{"compound": "unsupported 4-cation-layer (101) slab cleaved from ferroelectric o-Hf0.5Zr0.5O2 (Pca21)", "system": "polar axis c, Hf and Zr in alternate planes, 1×2 cell, with 1 × (O²⁻ added on the positive face and O²⁻ taken off on the negative face) per 74 Å² cell", "method": "r2SCAN+rVV10", "remark": "not checked against measurements; it may have no barrier to the lower form; only metastable", "ΔE above the lowest-energy configuration found for the same film [meV per cation]": 64, "E_vac(P+ face) − E_vac(P− face) [eV]": 0.02}
{"compound": "amorphous indium-zinc oxide (5:1 In:Zn)", "system": "In atom (bonded to 6 O; 2.59 Å from the defect) at interstitial H (charge +1; as a hydroxyl; nearest metals In at 2.5 Å, In at 2.6 Å, In at 2.7 Å, In at 2.8 Å and Zn at 2.9 Å)", "method": "HSE06 on r2SCAN geometries", "remark": "such values missed their lab check, which had only other elements; a learned potential made the glass", "¹¹⁵In quadrupolar coupling constant C_Q [MHz]": 103}
{"compound": "borosilicate glass with four B to 15 Si (modelled as Si30B8O72)", "system": "reaction B-O + HCl → B-Cl + H-O of one molecule with one B-O bond, at one 1.36 Å bond picked as typical, with the attacked B bonded to 3 O, and the leaving O to 1 B and 1 Si at an angle of 143° to the bond, with the molecule beside it, before it reacts", "method": "r2SCAN+rVV10", "remark": "the glass is a bond-switching model", "B–O distance (attacked atom to leaving atom) [Å]": 1.36, "B–Cl_mol distance at the attacked B [Å]": 3.00, "Cl(molecule)–H(transferred) distance [Å]": 1.29, "internuclear distance r from the migrating H to the leaving-group O [Å]": 3.03}
{"compound": "bond scission in adsorbed SiClOCH(CH3)2 yielding SiOCH(CH3)2* + Cl* on the Si/Ti-terminated (131) plane of the C54 polymorph of TiSi2 (Miller indices for a < b < c)", "method": "rev-vdW-DF2", "remark": "not checked against measurements", "surface reaction energy ΔE, each adsorbate in its own cell [eV]": -0.54}
{"compound": "hexagonal ZnO (P63mc) with Mo substituting for 6.25% of the Zn atoms (2.6×10²¹ cm⁻³)", "system": "periodic array of neutral dopants, at the undoped r2SCAN lattice, site symmetry m, no spin-orbit coupling", "method": "LAK on r2SCAN geometries", "remark": "not checked against measurements; another form is close in energy, and other methods may prefer it", "shift ΔE of the lowest CBM-derived majority-spin level upon doping [eV]": -0.374, "lowest majority-spin CBM sublevel spectral weight [%]": 12, "doping-induced conduction band edge shift ΔEc for the second split level from the bottom (majority spin) [eV]": -0.111, "majority-spin spectral weight of the second-lowest level of the split bottom of the conduction band [%]": 75}
{"compound": "iridium oxide IrO2", "space_group": "P42/mnm", "system": "iron replacing oxygen", "method": "PBEsol on r2SCAN geometries", "remark": "not checked against measurements", "E_sol(Fe) vs. bulk Fe and O2 [eV]": 4.71}
{"compound": "the reaction Al(N(CH3)2)2(Cp)* → Al(N(CH3)2)2* + (Cp)* on Al-terminated RuAl(100)", "method": "harmonic transition-state theory on r2SCAN+rVV10//rev-vdW-DF2", "remark": "the same calculation in rev-vdW-DF2 missed its lab check on barriers; an adsorbate's ring lies on the surface, and has nearly left its metal", "log10 of the forward rate constant in s⁻¹ at 200 °C": 9.2, "log10 of the forward rate constant in s⁻¹ at 300 °C": 10.1, "log10 of the forward rate constant in s⁻¹ at 400 °C": 10.7}
{"compound": "clean Co(0001) surface", "system": "intact adsorbed Mo(C6H6)2, coverage 1.19 per nm²", "method": "r2SCAN on r2SCAN+rVV10 geometries", "remark": "partly dissociated, with a bond stretched by over 18%", "work function of the adsorbate-covered surface [eV]": 3.10}
{"compound": "hydrogenated amorphous silicon, with 10% H (modelled as H12Si108)", "system": "reaction Si-H + CH3OH → Si-OCH3 + H2 of one molecule with one Si-H bond, at one 1.5 Å bond picked as typical, with the attacked Si bonded to H at 1.50, Si at 2.33, Si at 2.35 and Si at 2.48 Å, and the leaving H to 1 Si", "method": "transition-state theory on r2SCAN+rVV10", "remark": "not checked against measurements; a learned potential made the glass; other bonds change too; some cells of the glass have a lower form; may be several orders of magnitude too high; the highest of 2 saddles; no tunnelling or back reaction", "log10 of the rate in s⁻¹, normalized per bond, at the equilibrium gas loading for 1 bar and 25 °C": -33.2}
{"compound": "Ge(111):H (1 H per top Ge)", "system": "etch step Cl2(g) → Cl (on a further Ge) + Cl (on a further Ge), with the surface's Ge-Ge and Ge-Ge parted, and Ge-H formed (the first reaction of Cl2 near the Ge-Ge back bond of (*Ge)2GeCl2; once the site has reacted with 1 HCl), 1.25 nm² cell", "method": "r2SCAN+rVV10", "remark": "not checked against measurements", "reactant adsorption energy (negative if bound) [eV]": -0.30, "product energy relative to the separated reactants [eV]": -0.97}
{"compound": "a-Ga2O3", "system": "Ga atom (neighbours O at 1.84, 1.84, 1.89, 2.00 and 2.11 Å; nearest metal Ga at 2.96 Å), defect-free, quenched sample 7", "method": "LAK ΔSCF on r2SCAN geometries", "remark": "not checked against measurements; a learned potential made the glass", "Ga 2p core-level shift (CLS) from the mean Ga binding energy in the pristine film [eV]": 0.05}
{"compound": "Re_n cluster (n = 2) on silylated α-cristobalite SiO2(101) (OSiMe3 coverage 2.4 nm⁻², OH coverage 2.4 nm⁻²)", "system": "lowest form found, unreacted with the surface", "method": "HSE06+D3(BJ)//r2SCAN+rVV10", "remark": "the same calculation in r2SCAN+rVV10 missed its lab check; an atom lies within the surface; may include a change of the surface itself; rests on an intact structure that is metastable against reacting with the surface", "cluster binding energy per atom vs. separated adatoms on the surface (positive = bound) [eV]": 1.30, "dissociation energy for loss of one atom as an isolated adatom [eV]": 2.61}
{"compound": "hydroxylated hexagonal La2O3(0001), with 10.0 OH per nm²", "system": "band of the O-H stretch of hydrogen-bonded OH bonded to two La (one mode per cell) at the reacting site before the step O-H* + HfCl4 → O-HfCl3* + HCl, 1.2 nm² cell", "method": "r2SCAN+rVV10", "remark": "such values missed their lab check in r2SCAN+rVV10; one of several forms of this termination", "harmonic frequency ω [1/cm]": 3675, "harmonic frequency of the deuterated isotopologue (D replacing H) [1/cm]": 2674}
{"compound": "C out-diffusion at the Si/Ti-terminated TiSi(210) surface", "system": "axes b < c < a, 1.0 C atoms/nm², from its most stable site up to 2.15 Å deep to that on the surface", "method": "RPBE on rescaled rev-vdW-DF2 geometries", "remark": "not checked against measurements; a host atom moved far off its site", "overall electronic energy barrier (w/o ZPVE) [eV]": 0.72}
{"compound": "MoF6 adsorbed on the Si-terminated Mo3Si(110) surface pre-covered by 14.8 H nm⁻²", "system": "1.35 nm² cell", "method": "r2SCAN+rVV10//rev-vdW-DF2", "remark": "the same calculation in rev-vdW-DF2 missed its lab check on clean surfaces", "adsorption energy E_ads (negative = bound) [eV]": -2.56, "change in adsorption energy relative to the clean surface (positive = weaker binding) [eV]": 0.02}
{"compound": "vacant O site near the amorphous HfO2/monolayer WS2 interface", "system": "5.1 Å into the amorphous HfO2 from interface 2, at a site bonded to 3 Hf", "method": "r2SCAN+rVV10", "remark": "one site in one model; shallow levels aren't counted; the defect moves or rebonds away from this site; a lower structure may be missing", "charge state of lowest formation energy for EF from Ev to Ec of monolayer WS2 [e]": 2}
{"compound": "pristine TiN(100)", "system": "one impact of a neutral 25 eV Kr atom, incident along the normal, on a line that passes 1.08 Å from N at the top and 1.12 Å from Ti 0.2 Å below the top, slab at 0 K, depths below the host's highest atom, negative above it", "method": "r2SCAN molecular dynamics", "remark": "one trajectory, not a mean", "rise in potential energy 1.3 fs into the simulation [eV]": -0.04, "rise in potential energy 9.8 fs into the simulation [eV]": -0.05, "rise in potential energy 18.4 fs into the simulation [eV]": 0.15, "rise in potential energy 27.1 fs into the simulation [eV]": 1.58, "rise in potential energy 36.4 fs into the simulation [eV]": 7.17, "rise in potential energy 43.3 fs into the simulation [eV]": 12.11}
{"compound": "V_O with added N near the a-Al2O3/a-InGaZnO4 interface", "system": "5.1 Å into the amorphous Al2O3 from interface 2", "method": "r2SCAN", "remark": "one site in one model; includes a wider rearrangement of the stack; a lower structure may be missing; the defect moves or rebonds away from this site; an unsure charge correction; not checked against measurements", "binding energy Eb referenced to an isolated N atom, positive for a bound state, for the Fermi level at the valence band maximum of amorphous InGaZnO4 [eV]": 4.97}
{"compound": "θ-Al2O3", "system": "oxygen divacancy, charge +1, spin 1/2, on the O site with 3 Al at a mean 1.83 Å and the O site with 3 Al at a mean 1.79 Å, about C1 symmetry, nucleus: Al with 3 O at 1.77 to 1.82 Å, 2.62 Å from the atom with the most spin", "method": "r2SCAN on HSE06 geometries", "remark": "this charge is never the stable one; the isotropic part lacks core polarization", "²⁷Al isotropic hyperfine coupling constant [MHz]": 128, "b(²⁷Al) = (A∥ − A_iso)/2 [MHz]": 8.13}
{"compound": "H3PO4-assisted hydrolysis of the Si–O bond in the SiGe cluster model Si(GeH3)3-OH in aqueous solution", "system": "3 further explicit waters, etchant at 1 mol/L, associative path", "method": "ωB97M-V/SMD//B3LYP-D4", "remark": "this method missed its lab check; the change with temperature is unreliable", "activation free energy at 80 °C (largest rise from the reactants or any earlier minimum) [kJ/mol]": 88.0, "log10 of the pseudo-first-order Eyring rate constant per bond in s⁻¹ at 80 °C and 1 mol/L etchant": -0.2, "activation free energy at 160 °C (largest rise from the reactants or any earlier minimum) [kJ/mol]": 104.6, "log10 of the pseudo-first-order Eyring rate constant per bond in s⁻¹ at 160 °C and 1 mol/L etchant": 0.3}
{"compound": "palladium silicide Pd2Si", "space_group": "P-62m", "system": "copper replacing silicon, the lowest of the inequivalent sites, rich limits set by the pure elements or spontaneous vacancies, ignoring other compounds", "method": "PBEsol on r2SCAN geometries", "remark": "not checked against measurements", "heat of solution of bulk copper at the Pd-rich limit [eV]": -0.25, "heat of solution of bulk copper at the Si-rich limit [eV]": 2.04}
{"compound": "monoclinic HfO2", "system": "complex of tin replacing hafnium and tin replacing hafnium, in its lowest form at each charge", "method": "HSE06", "remark": "not checked against measurements", "change in charged-state formation energy at EF = VBM, q = -2, hydrostatic ΔV/V = -1.5% [meV]": 336, "change in charged-state formation energy at EF = VBM, q = -2, hydrostatic ΔV/V = +1.5% [meV]": -315, "strain-induced shift in formation energy under -2% in-plane biaxial strain on (001), q = -2, EF = E_VBM [meV]": 495, "strain-induced shift in formation energy under +2% in-plane biaxial strain on (001), q = -2, EF = E_VBM [meV]": -514, "change in defect formation energy at -1% strain under uniaxial stress along [100], charge state -2, Fermi level at the VBM [meV]": 176, "change in defect formation energy at +1% strain under uniaxial stress along [100], charge state -2, Fermi level at the VBM [meV]": -183}
{"compound": "reaction WCl5(gas) + 5/2 CH3CH(CH3)OH(gas) ⟶ W(solid) + 5/2 CH3C(CH3)O(gas) + 5 HCl(gas)", "method": "RPBE//rev-vdW-DF2", "remark": "this method missed its lab check, putting depositions too far uphill", "reaction energy from total electronic energies [eV]": 2.01, "free energy of reaction, ΔGr, at 200 °C and a partial pressure of 1 bar for each gas [eV]": -1.35, "free energy of reaction, ΔGr, at 300 °C and a partial pressure of 1 bar for each gas [eV]": -1.92, "free energy of reaction, ΔGr, at 400 °C and a partial pressure of 1 bar for each gas [eV]": -2.50}
{"compound": "amorphous mixed oxide of indium, gallium and zinc in the atomic proportions 3:2:1", "system": "Zn atom (bonded to 4 O and 1 H; to 5 O without the defect; 1.88 Å from the defect) at an O vacancy with one H 3.5 Å away (charge -1; as H on metal; the missing O was bonded to 1 Ga and 3 Zn; the metals nearest to the vacant site are Zn at 1.5 Å, Ga at 1.7 Å, Zn at 2.0 Å, In at 3.3 Å and Ga at 3.5 Å)", "method": "r2SCAN", "remark": "such values missed their lab check; a learned potential made the glass; metals trap two of the electrons, and in HSE06 such forms are almost never as stable as charge +1", "nuclear quadrupole coupling constant C_Q of ⁶⁷Zn [MHz]": -13.8, "asymmetry parameter η of the electric field gradient tensor": 0.78}